Relaxed structures from a DFT study of Pd on C's site in C (Fd-3m)

They can include metastable forms and reference structures, such as a clean host or a free molecule. Learned potentials proposed many of the starting structures, and made any amorphous part.

A periodic cell (C511Pd, net moment 2 μB), relaxed in r2SCAN:
512
Lattice="0 0 14.2401 0 -14.2401 0 14.2401 0 0" pbc="T T T"
C 1.806 -12.457 0.026
C 5.341 -12.46 0.002
C 8.882 -12.465 0.018
C 12.463 -12.463 0.007
C 0.013 -10.672 0.019
C 3.569 -10.677 0.007
C 7.119 -10.68 0
C 10.682 -10.682 0
C 1.786 -8.895 0.005
C 5.343 -8.898 0.001
C 12.465 -8.882 0.017
C 0.003 -7.113 0.005
C 3.563 -7.117 0.002
C 7.12 -7.121 0
C 10.68 -7.119 0
C 1.782 -5.338 0.002
C 5.34 -5.34 0.001
C 8.898 -5.343 0.001
C 12.46 -5.341 0.002
C 0.001 -3.564 0.003
C 3.56 -3.56 0.002
C 7.117 -3.563 0.002
C 10.677 -3.569 0.007
C 1.78 -1.78 0.002
C 5.338 -1.782 0.002
C 8.894 -1.786 0.005
C 12.457 -1.806 0.026
C 0.001 -0.002 0.006
C 3.563 -0.001 0.003
C 7.113 -0.004 0.005
C 10.672 -0.014 0.019
C 0.896 -13.351 0.898
C 4.452 -13.351 0.893
C 7.998 -13.353 0.901
C 11.568 -13.355 0.897
C 2.686 -11.569 0.905
C 6.229 -11.57 0.892
C 9.787 -11.572 0.893
C 13.355 -11.568 0.897
C 0.898 -9.784 0.901
C 4.455 -9.788 0.893
C 8.01 -9.79 0.889
C 11.572 -9.787 0.893
C 2.674 -8.007 0.893
C 6.231 -8.009 0.89
C 9.79 -8.011 0.889
C 13.352 -7.999 0.901
C 0.892 -6.226 0.893
C 4.451 -6.229 0.891
C 8.009 -6.231 0.89
C 11.57 -6.23 0.892
C 6.229 -4.451 0.891
C 9.787 -4.455 0.893
C 13.35 -4.452 0.893
C 2.671 -4.449 0.892
C 0.89 -2.671 0.892
C 4.449 -2.671 0.892
C 8.006 -2.674 0.893
C 11.569 -2.686 0.905
C 2.671 -0.891 0.892
C 6.226 -0.893 0.893
C 9.783 -0.898 0.901
C 13.35 -0.897 0.898
C 0.003 -12.46 1.785
C 3.568 -12.459 1.788
C 7.114 -12.461 1.785
C 10.678 -12.462 1.783
C 1.787 -10.677 1.788
C 5.342 -10.679 1.782
C 8.899 -10.68 1.78
C 12.461 -10.679 1.783
C 0.003 -8.894 1.786
C 3.563 -8.898 1.782
C 7.12 -8.899 1.779
C 10.68 -8.899 1.78
C 1.782 -7.117 1.782
C 5.341 -7.119 1.78
C 8.899 -7.121 1.779
C 12.461 -7.114 1.785
C 0.001 -5.339 1.782
C 3.561 -5.339 1.781
C 7.119 -5.341 1.78
C 10.678 -5.342 1.782
C 1.781 -3.56 1.781
C 5.339 -3.561 1.781
C 8.897 -3.563 1.782
C 12.459 -3.568 1.788
C 0.001 -1.782 1.784
C 3.56 -1.781 1.781
C 7.117 -1.782 1.782
C 10.677 -1.787 1.788
C 1.782 -0.001 1.784
C 5.339 -0.001 1.782
C 8.894 -0.004 1.786
C 12.46 -0.003 1.785
C 2.673 -13.35 2.673
C 6.227 -13.351 2.673
C 9.787 -13.352 2.671
C 13.351 -13.351 2.672
C 0.893 -11.569 2.673
C 4.453 -11.569 2.673
C 8.007 -11.57 2.67
C 11.569 -11.57 2.67
C 2.674 -9.787 2.674
C 6.23 -9.789 2.669
C 9.789 -9.789 2.669
C 13.352 -9.787 2.671
C 0.892 -8.006 2.673
C 4.451 -8.008 2.67
C 8.009 -8.009 2.668
C 11.57 -8.008 2.67
C 2.671 -6.228 2.671
C 6.229 -6.23 2.67
C 9.789 -6.23 2.669
C 13.35 -6.227 2.673
C 8.008 -4.451 2.67
C 11.569 -4.454 2.673
C 0.891 -4.449 2.671
C 4.45 -4.45 2.671
C 2.67 -2.67 2.671
C 6.228 -2.671 2.671
C 9.787 -2.674 2.674
C 13.35 -2.673 2.673
C 0.892 -0.892 2.673
C 4.449 -0.891 2.671
C 8.006 -0.893 2.673
C 11.568 -0.893 2.673
C 1.782 -12.459 3.561
C 5.339 -12.46 3.56
C 8.897 -12.46 3.558
C 12.46 -12.46 3.559
C 0.001 -10.678 3.56
C 3.562 -10.678 3.561
C 7.118 -10.679 3.557
C 10.678 -10.678 3.557
C 1.782 -8.897 3.561
C 5.34 -8.898 3.559
C 8.898 -8.898 3.556
C 12.46 -8.897 3.558
C 0.001 -7.117 3.56
C 3.561 -7.118 3.56
C 7.119 -7.119 3.558
C 10.678 -7.118 3.557
C 1.781 -5.339 3.56
C 5.339 -5.34 3.56
C 8.898 -5.34 3.559
C 12.46 -5.339 3.56
C 0 -3.561 3.561
C 3.56 -3.56 3.56
C 7.118 -3.561 3.56
C 10.678 -3.562 3.561
C 1.781 -1.781 3.561
C 5.339 -1.781 3.56
C 8.897 -1.782 3.561
C 12.459 -1.782 3.561
C 0.001 -0.001 3.561
C 3.561 -0.001 3.561
C 7.117 -0.001 3.56
C 10.678 -0.002 3.56
C 8.006 -13.351 4.447
C 11.568 -13.35 4.447
C 0.891 -13.35 4.449
C 4.45 -13.35 4.449
C 2.672 -11.569 4.449
C 6.226 -11.569 4.446
C 9.786 -11.569 4.445
C 13.35 -11.568 4.447
C 0.892 -9.787 4.448
C 4.45 -9.788 4.449
C 8.006 -9.788 4.444
C 11.568 -9.786 4.445
C 6.229 -8.008 4.448
C 9.787 -8.006 4.444
C 13.35 -8.006 4.447
C 4.45 -6.229 4.45
C 8.008 -6.229 4.448
C 11.569 -6.226 4.446
C 13.35 -4.451 4.449
C 2.67 -4.449 4.45
C 6.229 -4.45 4.45
C 9.788 -4.45 4.449
C 0.891 -2.671 4.449
C 4.449 -2.67 4.45
C 11.568 -2.672 4.449
C 2.671 -0.891 4.449
C 9.787 -0.892 4.448
C 13.35 -0.891 4.449
C 2.671 -8.008 4.45
C 0.891 -6.228 4.45
C 8.008 -2.671 4.45
C 6.228 -0.891 4.45
C 0.001 -12.459 5.337
C 3.563 -12.46 5.336
C 7.111 -12.459 5.331
C 10.676 -12.459 5.334
C 1.781 -10.678 5.338
C 5.338 -10.678 5.337
C 8.893 -10.677 5.33
C 12.459 -10.676 5.334
C 0.001 -8.896 5.336
C 3.56 -8.898 5.339
C 7.117 -8.898 5.336
C 10.677 -8.893 5.33
C 1.781 -7.118 5.339
C 5.339 -7.118 5.339
C 8.897 -7.117 5.336
C 12.459 -7.111 5.331
C 0 -5.339 5.339
C 3.56 -5.339 5.339
C 7.118 -5.339 5.339
C 10.678 -5.338 5.337
C 1.78 -3.56 5.339
C 5.339 -3.56 5.339
C 8.898 -3.56 5.339
C 12.459 -3.563 5.336
C 0 -1.783 5.337
C 3.56 -1.78 5.339
C 7.118 -1.781 5.339
C 10.677 -1.782 5.338
C 1.782 0 5.337
C 5.338 -0.001 5.339
C 8.896 -0.001 5.336
C 12.459 -0.001 5.337
C 6.226 -13.35 6.226
C 13.35 -13.35 6.224
C 2.677 -13.35 6.222
C 9.782 -13.35 6.221
C 0.893 -11.568 6.224
C 4.45 -11.569 6.227
C 7.994 -11.569 6.213
C 11.566 -11.566 6.219
C 2.67 -9.788 6.229
C 6.226 -9.787 6.226
C 9.783 -9.783 6.215
C 13.349 -9.782 6.221
C 0.89 -8.007 6.228
C 4.449 -8.008 6.228
C 8.006 -8.007 6.225
C 11.569 -7.994 6.213
C 2.67 -6.229 6.229
C 6.228 -6.228 6.228
C 9.787 -6.226 6.226
C 13.35 -6.226 6.226
C 0.891 -4.45 6.228
C 11.568 -4.45 6.227
C 4.449 -4.449 6.229
C 8.008 -4.449 6.228
C 2.67 -2.671 6.229
C 6.228 -2.67 6.229
C 9.788 -2.671 6.229
C 13.349 -2.677 6.223
C 0.892 -0.893 6.224
C 4.45 -0.891 6.228
C 8.007 -0.891 6.228
C 11.567 -0.893 6.224
C 1.792 -12.459 7.107
C 5.338 -12.459 7.117
C 8.873 -12.457 7.093
C 12.457 -12.458 7.11
C 0 -10.676 7.114
C 3.562 -10.678 7.118
C 7.112 -10.677 7.112
C 10.668 -10.668 7.095
C 1.78 -8.898 7.119
C 5.338 -8.897 7.117
C 8.895 -8.895 7.113
C 12.457 -8.874 7.093
C 0.001 -7.115 7.117
C 3.56 -7.118 7.119
C 7.117 -7.117 7.117
C 10.677 -7.112 7.112
C 1.781 -5.339 7.118
C 5.339 -5.339 7.119
C 8.897 -5.338 7.117
C 12.459 -5.338 7.117
C 0 -3.563 7.117
C 3.56 -3.56 7.119
C 7.118 -3.56 7.119
C 10.677 -3.562 7.118
C 1.781 -1.781 7.118
C 5.338 -1.781 7.118
C 8.898 -1.78 7.119
C 12.459 -1.793 7.107
C 0.004 -0.004 7.109
C 3.563 0 7.117
C 7.115 -0.001 7.117
C 10.676 0 7.114
C 0.915 -13.351 7.984
C 8.001 -13.351 8.003
C 4.45 -13.35 8.008
C 11.564 -13.345 7.995
C 2.675 -11.568 8.006
C 6.226 -11.569 8.006
C 9.744 -11.567 7.961
C 13.345 -11.565 7.995
C 0.89 -9.788 8.009
C 4.451 -9.787 8.007
C 7.998 -9.784 8.001
C 11.567 -9.744 7.961
C 2.671 -8.007 8.009
C 6.226 -8.006 8.007
C 9.783 -7.998 8.001
C 13.35 -8.001 8.003
C 0.892 -6.227 8.008
C 4.449 -6.228 8.009
C 8.006 -6.226 8.007
C 11.568 -6.226 8.006
C 2.671 -4.45 8.008
C 9.787 -4.451 8.007
C 13.35 -4.451 8.008
C 6.228 -4.449 8.009
C 0.892 -2.675 8.007
C 4.45 -2.671 8.008
C 8.007 -2.671 8.009
C 11.567 -2.675 8.006
C 2.675 -0.893 8.007
C 6.226 -0.892 8.008
C 9.787 -0.89 8.009
C 13.351 -0.915 7.984
C 10.631 -12.439 8.844
C 12.439 -10.631 8.844
C 0.026 -12.467 8.874
C 3.563 -12.459 8.898
C 7.114 -12.46 8.896
C 1.786 -10.676 8.899
C 5.339 -10.678 8.898
C 8.88 -10.672 8.886
C 0.001 -8.893 8.898
C 3.563 -8.896 8.898
C 7.113 -8.894 8.896
C 10.672 -8.88 8.886
C 1.782 -7.115 8.898
C 5.339 -7.117 8.898
C 8.894 -7.113 8.896
C 12.46 -7.115 8.896
C 0.001 -5.339 8.899
C 3.561 -5.339 8.899
C 7.117 -5.339 8.898
C 10.678 -5.339 8.898
C 1.782 -3.563 8.899
C 5.338 -3.561 8.899
C 8.896 -3.564 8.898
C 12.459 -3.563 8.898
C 0.004 -1.791 8.896
C 3.563 -1.783 8.899
C 7.115 -1.782 8.898
C 10.676 -1.786 8.899
C 1.791 -0.004 8.896
C 5.338 -0.001 8.899
C 8.893 -0.002 8.898
C 12.466 -0.026 8.874
C 11.383 -11.383 9.561
C 13.48 -13.479 9.66
C 2.676 -13.35 9.789
C 6.227 -13.351 9.788
C 9.776 -13.351 9.788
C 0.905 -11.565 9.794
C 4.452 -11.568 9.789
C 8.002 -11.568 9.785
C 2.678 -9.782 9.79
C 6.228 -9.787 9.788
C 9.754 -9.754 9.779
C 13.351 -9.776 9.788
C 0.896 -8.001 9.789
C 4.452 -8.006 9.789
C 7.998 -7.998 9.787
C 11.568 -8.002 9.785
C 2.673 -6.226 9.789
C 6.227 -6.227 9.789
C 9.787 -6.228 9.788
C 13.351 -6.227 9.788
C 0.891 -4.451 9.789
C 4.45 -4.451 9.79
C 8.006 -4.452 9.789
C 11.568 -4.452 9.789
C 2.677 -2.677 9.79
C 6.226 -2.673 9.789
C 9.782 -2.678 9.79
C 13.35 -2.676 9.789
C 0.915 -0.915 9.789
C 4.45 -0.891 9.789
C 8.001 -0.897 9.789
C 11.565 -0.905 9.794
C 1.789 -12.458 10.682
C 5.34 -12.46 10.68
C 8.892 -12.463 10.676
Pd 12.41 -12.411 10.729
C 3.565 -10.676 10.68
C 7.116 -10.679 10.678
C 0.055 -10.631 10.7
C 10.643 -10.643 10.65
C 1.806 -8.874 10.682
C 5.341 -8.897 10.679
C 8.882 -8.882 10.674
C 12.463 -8.892 10.676
C 0.003 -7.115 10.679
C 3.568 -7.111 10.681
C 7.114 -7.114 10.678
C 10.678 -7.117 10.678
C 1.782 -5.338 10.68
C 5.339 -5.339 10.68
C 8.897 -5.341 10.679
C 12.46 -5.34 10.68
C 0.001 -3.563 10.681
C 3.563 -3.563 10.68
C 7.111 -3.568 10.681
C 10.676 -3.566 10.68
C 1.792 -1.793 10.681
C 5.338 -1.782 10.68
C 8.873 -1.806 10.682
C 12.457 -1.789 10.682
C 10.631 -0.055 10.7
C 0.025 -0.026 10.673
C 3.563 -0.001 10.681
C 7.114 -0.003 10.679
C 4.452 -13.35 11.571
C 8.002 -13.355 11.571
C 0.905 -13.345 11.575
C 2.68 -11.566 11.574
C 6.229 -11.57 11.57
C 9.781 -11.577 11.562
C 4.454 -9.786 11.571
C 8.006 -9.787 11.567
C 11.577 -9.781 11.562
C 0.938 -9.744 11.572
C 2.686 -7.994 11.571
C 6.229 -8.008 11.569
C 9.787 -8.006 11.567
C 13.355 -8.002 11.571
C 0.893 -6.226 11.571
C 4.453 -6.226 11.57
C 8.007 -6.23 11.569
C 11.569 -6.229 11.57
C 2.672 -4.45 11.571
C 6.226 -4.454 11.57
C 9.786 -4.454 11.571
C 13.35 -4.452 11.571
C 0.893 -2.675 11.572
C 4.45 -2.672 11.571
C 7.994 -2.686 11.571
C 11.566 -2.68 11.574
C 2.675 -0.893 11.572
C 6.226 -0.893 11.571
C 9.744 -0.938 11.572
C 13.345 -0.905 11.575
C 11.383 -13.579 11.757
C 13.578 -11.383 11.756
C 3.565 -12.459 12.463
C 7.116 -12.462 12.461
C 10.643 -12.489 12.497
C 0.055 -12.439 12.508
C 1.804 -10.668 12.471
C 5.342 -10.678 12.461
C 8.899 -10.682 12.457
C 12.489 -10.643 12.497
C 0.013 -8.88 12.467
C 3.569 -8.893 12.463
C 7.119 -8.899 12.46
C 10.682 -8.899 12.457
C 1.787 -7.112 12.462
C 5.342 -7.118 12.461
C 8.899 -7.119 12.46
C 12.461 -7.117 12.461
C 0.001 -5.339 12.462
C 3.562 -5.338 12.461
C 7.118 -5.342 12.461
C 10.678 -5.342 12.461
C 1.781 -3.562 12.462
C 5.338 -3.562 12.461
C 8.893 -3.569 12.463
C 12.459 -3.566 12.463
C 0 -1.786 12.463
C 3.562 -1.782 12.462
C 7.112 -1.787 12.462
C 10.668 -1.804 12.471
C 12.439 -0.055 12.508
C 1.786 0 12.463
C 5.339 -0.002 12.462
C 8.88 -0.014 12.467
C 9.793 -9.793 13.346
C 8.01 -8.011 13.349
C 6.228 -13.352 13.352
C 9.754 -13.36 13.385
C 13.351 -13.351 13.363
C 2.678 -13.35 13.357
C 0.938 -11.567 13.395
C 4.454 -11.569 13.353
C 8.006 -11.572 13.352
C 11.577 -11.577 13.358
C 2.684 -9.783 13.357
C 6.231 -9.789 13.351
C 13.36 -9.754 13.385
C 0.898 -7.998 13.356
C 4.455 -8.006 13.352
C 11.572 -8.006 13.352
C 2.674 -6.226 13.352
C 6.23 -6.23 13.351
C 9.789 -6.231 13.351
C 13.352 -6.228 13.352
C 0.892 -4.451 13.352
C 8.006 -4.455 13.352
C 11.568 -4.454 13.353
C 4.45 -4.45 13.351
C 2.67 -2.671 13.352
C 6.226 -2.674 13.352
C 9.783 -2.684 13.357
C 13.349 -2.678 13.357
C 0.89 -0.89 13.352
C 4.451 -0.892 13.352
C 7.998 -0.898 13.356
C 11.567 -0.938 13.395
C 8.901 -8.902 14.238
